Relaxed structures from a DFT study of Mn on Nb's site at the 1/2⟨111⟩ 71° mixed dislocation in Nb (Im-3m)

They can include metastable forms and reference structures, such as a clean host or a free molecule. Learned potentials proposed many of the starting structures, and made any amorphous part.

The defect in the dipole's cell (MnNb413), relaxed in PBEsol with the first 219 atoms held:
414
Lattice="30.7444 0 -0.4724 1.2565 27.8429 0.4441 0 0 8.5031" pbc="T T T"
Nb 18.149 3.307 -0.14
Nb 22.319 5.407 -0.131
Nb 30.457 5.461 -0.126
Nb 26.357 7.661 -0.135
Nb 18.396 7.866 -0.108
Nb 22.403 10.064 -0.128
Nb 30.254 10.107 -0.138
Nb 18.601 12.674 -0.056
Nb 14.752 10.514 -0.018
Nb 10.872 8.431 0.123
Nb 10.966 13.136 0.099
Nb 14.827 15.341 0.065
Nb 7.105 10.689 0.186
Nb 3.557 7.941 0.307
Nb 3.998 3.44 0.402
Nb 8.165 5.905 0.442
Nb 8.289 1.437 0.559
Nb 16.674 1.158 0.729
Nb 12.51 3.631 0.707
Nb 16.885 5.607 0.83
Nb 29.027 7.71 0.813
Nb 21.031 7.76 0.818
Nb 25.02 9.994 0.808
Nb 21.147 12.513 0.847
Nb 17.26 10.335 0.872
Nb 13.279 8.176 0.956
Nb 13.538 13.018 1
Nb 17.373 15.18 0.97
Nb 9.66 15.501 1.049
Nb 13.57 17.788 1.04
Nb 9.613 20.188 1.047
Nb 13.65 22.444 1.043
Nb 9.574 24.763 1.041
Nb 9.675 10.825 1.059
Nb 5.803 12.966 1.114
Nb 13.706 26.983 1.07
Nb 6.088 8.137 1.176
Nb 2.453 5.571 1.292
Nb 2.082 10.26 1.252
Nb 6.842 3.615 1.421
Nb 11.069 1.441 1.576
Nb 15.344 3.463 1.724
Nb 11.181 5.919 1.677
Nb 19.61 5.498 1.765
Nb 23.688 7.681 1.753
Nb 15.797 7.991 1.822
Nb 27.645 10.01 1.756
Nb 19.812 10.186 1.781
Nb 12.248 10.722 1.935
Nb 16.075 12.85 1.887
Nb 8.502 8.416 1.996
Nb 8.373 13.119 2.012
Nb 12.254 15.465 1.982
Nb 16.162 17.668 1.966
Nb 8.328 17.838 1.99
Nb 12.283 20.17 1.993
Nb 16.358 22.355 1.983
Nb 12.312 24.758 1.993
Nb 16.486 26.857 2.045
Nb 8.168 26.983 1.956
Nb 4.601 10.456 2.142
Nb 0.938 7.81 2.226
Nb 5.244 5.707 2.257
Nb 5.489 1.309 2.388
Nb 9.678 3.696 2.482
Nb 13.861 1.32 2.578
Nb 18.149 3.307 2.694
Nb 22.319 5.407 2.704
Nb 30.457 5.461 2.708
Nb 14.103 5.736 2.703
Nb 26.357 7.661 2.7
Nb 18.396 7.866 2.727
Nb 22.403 10.064 2.706
Nb 30.254 10.107 2.697
Nb 14.752 10.515 2.816
Nb 18.601 12.674 2.778
Nb 10.966 13.136 2.933
Nb 14.827 15.341 2.9
Nb 10.952 17.855 2.938
Nb 14.94 20.092 2.929
Nb 10.946 22.489 2.937
Nb 15.053 24.675 2.938
Nb 10.939 27.037 2.932
Nb 10.872 8.432 2.958
Nb 7.105 10.689 3.02
Nb 7.068 15.429 2.952
Nb 3.557 7.941 3.141
Nb 3.998 3.44 3.236
Nb 8.165 5.905 3.276
Nb 8.289 1.437 3.393
Nb 12.509 3.631 3.541
Nb 16.674 1.158 3.563
Nb 29.027 7.71 3.647
Nb 25.02 9.994 3.643
Nb 16.885 5.607 3.665
Nb 21.031 7.76 3.652
Nb 17.26 10.335 3.706
Nb 21.147 12.513 3.681
Nb 13.28 8.177 3.79
Nb 13.538 13.018 3.834
Nb 17.373 15.18 3.804
Nb 9.676 10.825 3.894
Nb 5.803 12.967 3.948
Nb 9.66 15.501 3.884
Nb 13.57 17.788 3.875
Nb 9.613 20.188 3.881
Nb 13.65 22.444 3.878
Nb 9.574 24.763 3.875
Nb 13.706 26.983 3.904
Nb 6.088 8.137 4.011
Nb 2.453 5.571 4.126
Nb 2.081 10.26 4.086
Nb 6.842 3.615 4.256
Nb 11.069 1.441 4.411
Nb 11.181 5.919 4.512
Nb 15.344 3.463 4.558
Nb 19.61 5.498 4.599
Nb 23.688 7.681 4.587
Nb 27.644 10.01 4.591
Nb 19.812 10.186 4.616
Nb 15.797 7.991 4.657
Nb 16.075 12.85 4.722
Nb 8.502 8.416 4.83
Nb 12.248 10.722 4.769
Nb 8.373 13.119 4.846
Nb 12.254 15.465 4.816
Nb 16.162 17.668 4.8
Nb 8.328 17.838 4.824
Nb 12.283 20.17 4.828
Nb 16.358 22.355 4.817
Nb 12.312 24.758 4.828
Nb 8.168 26.983 4.79
Nb 16.486 26.857 4.879
Nb 4.601 10.456 4.977
Nb 5.244 5.707 5.091
Nb 0.938 7.81 5.06
Nb 5.489 1.309 5.222
Nb 9.678 3.696 5.316
Nb 13.861 1.319 5.412
Nb 18.149 3.307 5.528
Nb 22.319 5.407 5.538
Nb 30.457 5.461 5.543
Nb 14.103 5.736 5.537
Nb 26.357 7.661 5.534
Nb 22.403 10.064 5.54
Nb 30.254 10.107 5.531
Nb 18.396 7.866 5.561
Nb 18.601 12.674 5.613
Nb 14.752 10.514 5.65
Nb 14.827 15.341 5.734
Nb 10.872 8.432 5.792
Nb 10.966 13.136 5.768
Nb 7.069 15.429 5.786
Nb 10.952 17.856 5.772
Nb 14.94 20.092 5.763
Nb 10.947 22.489 5.772
Nb 15.053 24.675 5.772
Nb 10.939 27.037 5.767
Nb 7.105 10.689 5.855
Nb 3.557 7.941 5.976
Nb 3.998 3.44 6.071
Nb 8.165 5.905 6.11
Nb 8.289 1.437 6.228
Nb 16.674 1.158 6.397
Nb 12.51 3.63 6.376
Nb 16.885 5.607 6.499
Nb 29.027 7.71 6.481
Nb 21.031 7.76 6.487
Nb 25.02 9.994 6.477
Nb 17.26 10.335 6.54
Nb 21.147 12.513 6.516
Nb 13.28 8.177 6.625
Nb 17.373 15.18 6.638
Nb 9.676 10.825 6.728
Nb 13.538 13.018 6.668
Nb 9.66 15.502 6.718
Nb 13.57 17.788 6.709
Nb 9.613 20.188 6.715
Nb 13.65 22.444 6.712
Nb 9.574 24.763 6.71
Nb 13.706 26.983 6.739
Nb 6.088 8.137 6.845
Nb 5.803 12.967 6.783
Nb 2.082 10.26 6.921
Nb 2.453 5.571 6.96
Nb 6.842 3.615 7.09
Nb 11.069 1.441 7.245
Nb 11.181 5.919 7.346
Nb 15.344 3.463 7.393
Nb 19.61 5.498 7.433
Nb 23.687 7.681 7.422
Nb 27.644 10.01 7.425
Nb 19.812 10.186 7.45
Nb 15.797 7.991 7.491
Nb 12.248 10.722 7.603
Nb 16.075 12.85 7.556
Nb 16.162 17.668 7.634
Nb 8.168 26.983 7.624
Nb 8.502 8.416 7.665
Nb 8.373 13.119 7.68
Nb 12.254 15.465 7.651
Nb 8.328 17.838 7.658
Nb 12.283 20.17 7.662
Nb 16.358 22.355 7.652
Nb 12.312 24.758 7.662
Nb 16.486 26.857 7.713
Nb 4.601 10.456 7.811
Nb 5.244 5.707 7.926
Nb 0.938 7.81 7.894
Nb 5.489 1.31 8.056
Nb 13.861 1.32 8.246
Nb 9.678 3.696 8.15
Nb 14.103 5.736 8.371
Nb 7.068 15.429 8.62
Nb 10.952 17.855 8.606
Nb 14.94 20.092 8.598
Nb 10.947 22.489 8.606
Nb 15.053 24.675 8.607
Nb 10.939 27.037 8.601
Nb 22.265 0.848 -0.14
Nb 30.589 0.99 -0.05
Nb 26.389 3.08 -0.122
Nb 26.324 12.355 -0.138
Nb 22.44 14.819 -0.095
Nb 18.705 17.515 0.041
Nb 19.097 22.25 0.088
Nb 3.257 12.773 0.228
Nb 23.509 24.183 0.228
Nb 19.305 26.686 0.19
Mn 28.019 22.097 0.438
Nb 27.681 26.405 0.383
Nb 28.83 17.252 0.703
Nb 25.025 0.799 0.833
Nb 20.913 3.171 0.813
Nb 29.143 3.16 0.831
Nb 25.021 5.358 0.81
Nb 28.908 12.435 0.785
Nb 25.022 14.711 0.813
Nb 25.017 19.341 0.803
Nb 21.205 17.322 0.923
Nb 5.71 17.733 1.049
Nb 17.575 19.993 1.02
Nb 5.513 22.377 1.038
Nb 1.245 24.404 1
Nb 5.379 26.858 0.975
Nb 1.944 15.087 1.134
Nb 1.653 19.905 1.066
Nb 21.915 22.099 1.059
Nb 17.829 24.543 1.055
Nb 22.129 26.508 1.184
Nb 26.408 24.049 1.264
Nb 2.665 1.149 1.4
Nb 30.48 26.535 1.375
Nb 30.713 22.136 1.49
Nb 31.331 17.418 1.578
Nb 27.39 19.675 1.636
Nb 19.485 0.986 1.711
Nb 27.602 14.767 1.724
Nb 27.793 0.86 1.809
Nb 23.652 3.088 1.76
Nb 27.731 5.381 1.757
Nb 23.728 12.382 1.763
Nb 23.719 17.089 1.809
Nb 19.896 15.001 1.854
Nb 20.165 19.861 1.924
Nb 4.492 15.273 2.035
Nb 4.282 20.026 1.99
Nb 8.235 22.462 1.989
Nb 20.658 24.372 2.034
Nb 4.049 24.559 1.964
Nb 24.881 21.899 2.123
Nb 0.719 12.586 2.168
Nb 24.916 26.386 2.187
Nb 1.18 3.284 2.264
Nb 29.171 24.25 2.361
Nb 29.846 19.733 2.543
Nb 30.154 14.917 2.61
Nb 22.263 0.856 2.694
Nb 26.388 3.081 2.713
Nb 26.323 12.353 2.696
Nb 22.44 14.818 2.74
Nb 26.31 17.069 2.664
Nb 30.589 0.992 2.785
Nb 22.661 19.652 2.785
Nb 2.56 26.702 2.833
Nb 18.706 17.517 2.874
Nb 6.942 20.13 2.933
Nb 2.78 22.268 2.924
Nb 19.097 22.251 2.922
Nb 6.823 24.684 2.92
Nb 3.125 17.587 2.958
Nb 19.306 26.687 3.024
Nb 3.256 12.776 3.061
Nb 23.52 24.188 3.058
Nb 27.676 26.402 3.212
Nb 27.924 22.016 3.256
Nb 28.831 17.233 3.536
Nb 20.915 3.17 3.648
Nb 25.021 5.358 3.645
Nb 28.906 12.435 3.62
Nb 25.019 14.706 3.647
Nb 25.055 19.374 3.62
Nb 25.026 0.804 3.666
Nb 29.144 3.162 3.664
Nb 21.206 17.322 3.758
Nb 1.24 24.409 3.833
Nb 5.379 26.858 3.81
Nb 5.71 17.734 3.882
Nb 1.654 19.908 3.898
Nb 17.573 19.993 3.854
Nb 21.907 22.103 3.901
Nb 5.515 22.377 3.873
Nb 17.829 24.544 3.889
Nb 1.946 15.086 3.969
Nb 22.127 26.513 4.012
Nb 26.333 24.133 4.127
Nb 2.666 1.15 4.234
Nb 30.484 26.55 4.22
Nb 30.753 22.137 4.331
Nb 31.338 17.412 4.417
Nb 19.483 0.985 4.547
Nb 27.411 19.549 4.543
Nb 27.795 0.865 4.643
Nb 23.654 3.086 4.598
Nb 27.732 5.382 4.592
Nb 23.726 12.381 4.598
Nb 27.605 14.764 4.554
Nb 23.722 17.096 4.637
Nb 19.896 15 4.688
Nb 20.164 19.86 4.757
Nb 4.282 20.024 4.822
Nb 8.236 22.462 4.824
Nb 4.048 24.561 4.795
Nb 4.493 15.272 4.869
Nb 20.651 24.374 4.871
Nb 0.721 12.584 5.002
Nb 24.881 21.909 4.965
Nb 24.91 26.392 5.024
Nb 1.181 3.286 5.099
Nb 29.148 24.23 5.196
Nb 30.158 14.906 5.448
Nb 29.847 19.746 5.384
Nb 22.263 0.853 5.526
Nb 26.392 3.081 5.547
Nb 26.323 12.353 5.53
Nb 26.3 17.048 5.495
Nb 30.589 0.993 5.619
Nb 22.439 14.82 5.575
Nb 22.655 19.643 5.613
Nb 18.706 17.516 5.708
Nb 2.565 26.705 5.672
Nb 3.131 17.586 5.794
Nb 6.941 20.13 5.767
Nb 19.095 22.25 5.754
Nb 2.783 22.268 5.756
Nb 6.823 24.684 5.755
Nb 3.258 12.773 5.896
Nb 23.502 24.189 5.9
Nb 19.305 26.687 5.859
Nb 27.686 26.401 6.054
Nb 27.918 21.983 6.251
Nb 28.836 17.235 6.374
Nb 25.029 0.797 6.501
Nb 20.916 3.168 6.483
Nb 29.145 3.162 6.501
Nb 25.022 5.358 6.48
Nb 28.908 12.433 6.455
Nb 25.022 14.708 6.48
Nb 25.047 19.378 6.455
Nb 21.205 17.322 6.592
Nb 5.379 26.858 6.644
Nb 5.711 17.733 6.718
Nb 1.656 19.902 6.735
Nb 17.572 19.994 6.687
Nb 21.906 22.099 6.73
Nb 5.516 22.377 6.706
Nb 1.241 24.412 6.664
Nb 17.827 24.543 6.724
Nb 1.947 15.086 6.801
Nb 22.129 26.507 6.854
Nb 26.327 24.13 6.969
Nb 2.665 1.149 7.07
Nb 30.484 26.537 7.052
Nb 30.77 22.146 7.161
Nb 31.339 17.412 7.253
Nb 19.484 0.984 7.38
Nb 23.655 3.083 7.43
Nb 27.731 5.381 7.426
Nb 23.727 12.382 7.431
Nb 27.608 14.767 7.396
Nb 27.394 19.563 7.399
Nb 27.799 0.859 7.474
Nb 19.895 15 7.523
Nb 23.72 17.091 7.468
Nb 20.161 19.858 7.593
Nb 4.046 24.559 7.631
Nb 4.493 15.271 7.704
Nb 4.282 20.027 7.658
Nb 8.235 22.462 7.658
Nb 20.65 24.37 7.703
Nb 0.721 12.585 7.837
Nb 24.938 21.892 7.824
Nb 1.181 3.286 7.932
Nb 24.917 26.377 7.872
Nb 29.133 24.183 8.062
Nb 29.833 19.783 8.208
Nb 30.157 14.911 8.279
Nb 26.303 17.064 8.336
Nb 22.654 19.646 8.44
Nb 2.562 26.703 8.504
Nb 3.126 17.586 8.627
Nb 6.94 20.13 8.602
Nb 2.781 22.266 8.598
Nb 6.822 24.684 8.588

The defect in the dipole's cell (MnNb413), relaxed in PBEsol with the first 231 atoms held:
414
Lattice="30.7444 0 -0.4724 1.2565 27.8429 0.4441 0 0 8.5031" pbc="T T T"
Nb 22.261 0.869 -0.158
Nb 30.172 14.878 -0.201
Nb 30.589 0.987 -0.059
Nb 26.394 3.085 -0.128
Nb 18.149 3.307 -0.14
Nb 22.319 5.407 -0.131
Nb 30.457 5.461 -0.126
Nb 26.357 7.661 -0.135
Nb 18.396 7.866 -0.108
Nb 22.403 10.064 -0.128
Nb 30.254 10.107 -0.138
Nb 26.313 12.347 -0.138
Nb 18.601 12.674 -0.056
Nb 22.437 14.836 -0.087
Nb 10.872 8.431 0.123
Nb 23.456 24.223 0.204
Nb 19.292 26.697 0.184
Nb 3.557 7.941 0.307
Nb 3.998 3.44 0.402
Nb 8.165 5.905 0.442
Nb 27.678 26.411 0.353
Nb 27.799 21.94 0.467
Nb 16.674 1.158 0.729
Nb 12.51 3.631 0.707
Nb 28.869 17.155 0.727
Nb 25.028 0.812 0.815
Nb 20.915 3.177 0.809
Nb 29.146 3.159 0.826
Nb 25.023 5.361 0.81
Nb 16.885 5.607 0.83
Nb 29.027 7.71 0.813
Nb 21.031 7.76 0.818
Nb 25.02 9.994 0.808
Nb 28.905 12.417 0.795
Nb 21.147 12.513 0.847
Nb 25.007 14.714 0.813
Nb 25.105 19.421 0.789
Nb 17.26 10.335 0.872
Nb 21.224 17.34 0.932
Nb 13.279 8.176 0.956
Nb 21.863 22.118 1.044
Nb 6.088 8.137 1.176
Nb 22.105 26.534 1.169
Nb 2.453 5.571 1.292
Nb 2.082 10.26 1.252
Nb 26.288 24.153 1.263
Nb 6.842 3.615 1.421
Nb 30.477 26.536 1.359
Nb 19.48 0.996 1.702
Nb 15.344 3.463 1.724
Nb 11.181 5.919 1.677
Nb 27.601 14.728 1.735
Nb 27.798 0.863 1.791
Nb 23.657 3.092 1.754
Nb 27.733 5.382 1.756
Nb 19.61 5.498 1.765
Nb 23.688 7.681 1.753
Nb 15.797 7.991 1.822
Nb 27.645 10.01 1.756
Nb 19.812 10.186 1.781
Nb 23.72 12.387 1.764
Nb 23.726 17.131 1.813
Nb 27.474 19.428 1.751
Nb 19.9 15.005 1.861
Nb 8.502 8.416 1.996
Nb 20.622 24.391 2.023
Nb 24.782 21.933 2.066
Nb 0.938 7.81 2.226
Nb 0.727 12.575 2.179
Nb 24.898 26.41 2.17
Nb 1.182 3.284 2.259
Nb 5.244 5.707 2.257
Nb 29.123 24.231 2.323
Nb 9.678 3.696 2.482
Nb 30.171 14.878 2.633
Nb 22.261 0.869 2.677
Nb 26.394 3.085 2.706
Nb 18.149 3.307 2.694
Nb 22.319 5.407 2.704
Nb 30.457 5.461 2.708
Nb 14.103 5.736 2.703
Nb 26.357 7.661 2.7
Nb 18.396 7.866 2.727
Nb 22.403 10.064 2.706
Nb 30.254 10.107 2.697
Nb 26.313 12.347 2.697
Nb 22.437 14.836 2.748
Nb 26.298 17.023 2.688
Nb 30.589 0.987 2.775
Nb 18.601 12.674 2.778
Nb 22.696 19.679 2.793
Nb 10.872 8.432 2.958
Nb 23.456 24.222 3.039
Nb 19.292 26.697 3.019
Nb 3.557 7.941 3.141
Nb 3.998 3.44 3.236
Nb 27.678 26.411 3.187
Nb 8.165 5.905 3.276
Nb 27.799 21.941 3.302
Nb 12.509 3.631 3.541
Nb 25.028 0.812 3.649
Nb 16.674 1.158 3.563
Nb 20.915 3.177 3.643
Nb 25.023 5.361 3.644
Nb 29.027 7.71 3.647
Nb 25.02 9.994 3.643
Nb 28.905 12.417 3.629
Nb 25.007 14.714 3.648
Nb 28.869 17.155 3.561
Nb 25.105 19.421 3.623
Nb 29.146 3.159 3.66
Nb 16.885 5.607 3.665
Nb 21.031 7.76 3.652
Nb 17.26 10.335 3.706
Nb 21.147 12.513 3.681
Nb 13.28 8.177 3.79
Nb 21.224 17.34 3.766
Nb 21.863 22.118 3.878
Nb 6.088 8.137 4.011
Nb 22.105 26.534 4.003
Nb 2.453 5.571 4.126
Nb 2.081 10.26 4.086
Nb 26.288 24.153 4.098
Nb 30.477 26.536 4.193
Nb 6.842 3.615 4.256
Nb 19.48 0.996 4.537
Nb 11.181 5.919 4.512
Nb 27.798 0.863 4.625
Nb 23.656 3.092 4.588
Nb 15.344 3.463 4.558
Nb 27.733 5.382 4.591
Nb 19.61 5.498 4.599
Nb 23.688 7.681 4.587
Nb 27.644 10.01 4.591
Nb 19.812 10.186 4.616
Nb 23.72 12.387 4.599
Nb 27.601 14.728 4.57
Nb 23.726 17.131 4.647
Nb 27.474 19.429 4.585
Nb 15.797 7.991 4.657
Nb 19.9 15.005 4.695
Nb 8.502 8.416 4.83
Nb 24.783 21.933 4.901
Nb 20.622 24.391 4.857
Nb 0.727 12.575 5.013
Nb 24.898 26.41 5.004
Nb 1.182 3.284 5.094
Nb 5.244 5.707 5.091
Nb 0.938 7.81 5.06
Nb 29.124 24.231 5.158
Nb 9.678 3.696 5.316
Nb 22.261 0.869 5.511
Nb 26.393 3.085 5.54
Nb 18.149 3.307 5.528
Nb 22.319 5.407 5.538
Nb 30.457 5.461 5.543
Nb 14.103 5.736 5.537
Nb 26.357 7.661 5.534
Nb 22.403 10.064 5.54
Nb 30.254 10.107 5.531
Nb 26.313 12.347 5.531
Nb 30.171 14.878 5.467
Nb 26.298 17.023 5.523
Nb 30.589 0.987 5.609
Nb 18.396 7.866 5.561
Nb 18.601 12.674 5.613
Nb 22.437 14.836 5.582
Nb 22.696 19.679 5.628
Nb 10.872 8.432 5.792
Nb 23.456 24.222 5.873
Nb 19.292 26.697 5.853
Nb 3.557 7.941 5.976
Nb 27.678 26.411 6.021
Nb 3.998 3.44 6.071
Nb 8.165 5.905 6.11
Nb 27.799 21.941 6.136
Nb 16.674 1.158 6.397
Nb 12.51 3.63 6.376
Nb 28.869 17.155 6.396
Nb 25.028 0.812 6.483
Nb 20.914 3.177 6.478
Nb 29.146 3.159 6.495
Nb 25.023 5.361 6.478
Nb 16.885 5.607 6.499
Nb 29.027 7.71 6.481
Nb 21.031 7.76 6.487
Nb 25.02 9.994 6.477
Nb 17.26 10.335 6.54
Nb 28.905 12.417 6.463
Nb 21.147 12.513 6.516
Nb 25.007 14.714 6.482
Nb 25.105 19.422 6.458
Nb 13.28 8.177 6.625
Nb 21.224 17.34 6.6
Nb 21.863 22.118 6.712
Nb 6.088 8.137 6.845
Nb 22.105 26.534 6.838
Nb 2.082 10.26 6.921
Nb 26.288 24.153 6.932
Nb 2.453 5.571 6.96
Nb 30.477 26.536 7.027
Nb 6.842 3.615 7.09
Nb 11.181 5.919 7.346
Nb 19.48 0.996 7.371
Nb 23.656 3.092 7.422
Nb 15.344 3.463 7.393
Nb 27.733 5.382 7.425
Nb 19.61 5.498 7.433
Nb 23.687 7.681 7.422
Nb 27.644 10.01 7.425
Nb 19.812 10.186 7.45
Nb 23.72 12.387 7.433
Nb 27.601 14.728 7.404
Nb 27.474 19.429 7.42
Nb 27.798 0.863 7.459
Nb 15.797 7.991 7.491
Nb 19.9 15.005 7.529
Nb 23.726 17.131 7.482
Nb 8.502 8.416 7.665
Nb 24.782 21.933 7.735
Nb 20.622 24.391 7.691
Nb 0.727 12.575 7.847
Nb 24.898 26.41 7.838
Nb 1.182 3.284 7.928
Nb 5.244 5.707 7.926
Nb 0.938 7.81 7.894
Nb 29.124 24.231 7.992
Nb 9.678 3.696 8.15
Nb 14.103 5.736 8.371
Nb 26.298 17.023 8.357
Nb 22.696 19.679 8.462
Nb 14.751 10.516 -0.019
Nb 18.711 17.521 0.045
Nb 10.965 13.145 0.1
Nb 14.822 15.348 0.066
Nb 19.077 22.247 0.085
Nb 7.107 10.693 0.187
Nb 3.265 12.773 0.235
Nb 8.29 1.431 0.559
Nb 13.536 13.024 0.997
Nb 17.369 15.183 0.97
Nb 13.549 17.796 1.045
Nb 17.569 19.988 1.023
Nb 5.532 22.367 1.042
Nb 13.624 22.438 1.047
Nb 1.23 24.402 0.983
Nb 9.58 24.737 1.045
Nb 5.382 26.851 0.975
Nb 9.676 10.832 1.059
Nb 5.804 12.972 1.115
Nb 9.665 15.524 1.053
Nb 5.732 17.754 1.053
Nb 1.676 19.906 1.075
Nb 9.611 20.181 1.12
Nb 17.81 24.545 1.054
Nb 13.7 26.978 1.067
Nb 1.969 15.079 1.15
Nb 2.668 1.143 1.397
Nb 30.727 22.139 1.487
Nb 11.068 1.438 1.575
Nb 31.375 17.39 1.603
Nb 12.247 10.726 1.934
Nb 16.074 12.853 1.887
Nb 20.172 19.864 1.927
Nb 8.374 13.133 2.013
Nb 4.51 15.28 2.04
Nb 12.249 15.478 1.986
Nb 16.151 17.676 1.968
Nb 8.335 17.847 1.996
Nb 4.303 20.036 1.996
Nb 12.262 20.166 1.999
Nb 8.247 22.442 1.997
Nb 16.342 22.351 1.985
Nb 4.056 24.553 1.962
Nb 12.3 24.744 1.995
Nb 16.482 26.855 2.044
Nb 8.171 26.968 1.959
Nb 4.602 10.459 2.143
Nb 5.492 1.305 2.39
Nb 13.86 1.319 2.576
Nb 29.886 19.708 2.569
Nb 14.751 10.517 2.815
Nb 2.562 26.693 2.825
Nb 10.967 13.147 2.931
Nb 14.82 15.348 2.898
Nb 18.711 17.521 2.878
Nb 14.916 20.093 2.938
Nb 19.077 22.247 2.919
Nb 2.784 22.269 2.924
Nb 6.837 24.666 2.931
Nb 15.04 24.67 2.934
Nb 10.938 27.025 2.928
Nb 7.107 10.693 3.021
Nb 7.076 15.448 2.957
Nb 3.153 17.592 2.962
Nb 10.91 17.924 2.96
Nb 7.03 20.129 2.961
Nb 10.9 22.408 2.966
Nb 3.266 12.774 3.068
Nb 8.289 1.43 3.394
Nb 13.535 13.026 3.833
Nb 17.369 15.184 3.805
Nb 1.231 24.402 3.817
Nb 5.383 26.852 3.809
Nb 9.676 10.832 3.893
Nb 5.805 12.975 3.948
Nb 9.659 15.518 3.884
Nb 5.73 17.746 3.884
Nb 13.555 17.796 3.875
Nb 1.677 19.906 3.91
Nb 17.569 19.988 3.858
Mn 9.612 20.18 3.881
Nb 5.532 22.373 3.873
Nb 13.63 22.433 3.878
Nb 17.811 24.544 3.887
Nb 9.574 24.742 3.875
Nb 13.7 26.977 3.901
Nb 1.969 15.079 3.983
Nb 2.666 1.146 4.232
Nb 30.73 22.139 4.321
Nb 11.066 1.437 4.409
Nb 31.376 17.39 4.437
Nb 16.073 12.854 4.72
Nb 12.247 10.727 4.767
Nb 8.372 13.13 4.848
Nb 12.244 15.483 4.811
Nb 16.154 17.676 4.804
Nb 8.366 17.909 4.801
Nb 20.175 19.864 4.762
Nb 4.311 20.035 4.819
Nb 12.194 20.164 4.8
Nb 16.346 22.349 4.82
Nb 8.283 22.384 4.795
Nb 4.054 24.557 4.797
Nb 12.296 24.736 4.818
Nb 8.169 26.971 4.796
Nb 4.509 15.276 4.876
Nb 16.482 26.853 4.877
Nb 4.602 10.458 4.977
Nb 5.491 1.307 5.223
Nb 13.858 1.315 5.41
Nb 29.889 19.708 5.404
Nb 14.751 10.518 5.65
Nb 14.818 15.351 5.734
Nb 18.712 17.521 5.711
Nb 2.561 26.695 5.658
Nb 10.965 13.15 5.766
Nb 7.072 15.443 5.782
Nb 3.156 17.592 5.798
Nb 10.942 17.867 5.766
Nb 6.963 20.133 5.762
Nb 14.923 20.093 5.761
Nb 19.079 22.246 5.752
Nb 2.788 22.27 5.759
Nb 10.935 22.466 5.765
Nb 6.833 24.673 5.754
Nb 15.038 24.666 5.77
Nb 10.936 27.021 5.765
Nb 7.106 10.693 5.855
Nb 3.265 12.772 5.902
Nb 8.288 1.431 6.228
Nb 17.37 15.184 6.638
Nb 9.613 20.181 6.643
Nb 5.383 26.852 6.644
Nb 9.675 10.832 6.728
Nb 13.536 13.023 6.667
Nb 9.654 15.524 6.715
Nb 5.737 17.747 6.714
Nb 13.554 17.804 6.706
Nb 1.677 19.905 6.744
Nb 17.57 19.988 6.692
Nb 5.537 22.378 6.704
Nb 13.629 22.426 6.708
Nb 1.231 24.403 6.65
Nb 17.811 24.544 6.722
Nb 9.568 24.737 6.705
Nb 13.7 26.977 6.736
Nb 5.804 12.972 6.784
Nb 1.97 15.078 6.819
Nb 2.667 1.145 7.066
Nb 11.066 1.438 7.242
Nb 30.729 22.139 7.155
Nb 31.376 17.391 7.27
Nb 12.247 10.727 7.602
Nb 16.073 12.854 7.554
Nb 16.156 17.672 7.635
Nb 20.174 19.864 7.596
Nb 4.049 24.557 7.629
Nb 8.171 26.975 7.626
Nb 8.374 13.128 7.679
Nb 4.507 15.277 7.707
Nb 12.252 15.472 7.654
Nb 8.336 17.853 7.662
Nb 4.295 20.037 7.664
Nb 12.261 20.166 7.666
Nb 8.248 22.442 7.663
Nb 16.348 22.353 7.651
Nb 12.305 24.752 7.664
Nb 16.482 26.855 7.71
Nb 4.602 10.457 7.812
Nb 5.492 1.306 8.06
Nb 13.859 1.317 8.245
Nb 29.888 19.708 8.239
Nb 2.561 26.695 8.494
Nb 7.069 15.436 8.617
Nb 3.152 17.588 8.634
Nb 10.943 17.87 8.603
Nb 6.963 20.131 8.599
Nb 14.932 20.094 8.596
Nb 2.781 22.272 8.596
Nb 10.934 22.467 8.602
Nb 6.828 24.681 8.588
Nb 15.044 24.671 8.606
Nb 10.936 27.029 8.601
